Ti16Ge8O47Se in P1 was studied in hybrid DFT (HSE06), where its calculated band gap including spin-orbit coupling equals 3.83 eV, its volumetric mass density equals 2.54 g cm⁻³ and its energy above the convex hull of competing phases equals 61 meV/atom.